HSE06 hybrid DFT predicts that Mg2VN3 (space group C2/c, no. 15) has a calculated bandgap energy of 1.39 eV.